Within SevenNet-l3i5 (machine-learned potential), IrCuS3 (C2/m, no. 12) is found to have a Debye temperature from elastic wave velocities of 247.2 K.
Within r2SCAN meta-GGA, V4AlC2P (P-6m2, no. 187) is found to have a lattice parameter a of 2.974 Å, a cell length c of 11.96 Å, a D_calc of 5.178 g cm⁻³, an avg. NN distance r_NN of 2.162 Å and a smallest interatomic separation of 2.010 Å.
Within r2SCAN meta-GGA, a neutral Li interstitial in Ga3AsSb2 (Pmm2) (24-atom cell, from the pure elements) (remark: doubtful) is found to have a ΔE_f of -0.05 eV.
Within DFT-LDA, the (010) surface of Sr2Ag2In (C2/c) (9.1 Å film) is found to have a work function Φ of 2.47 eV.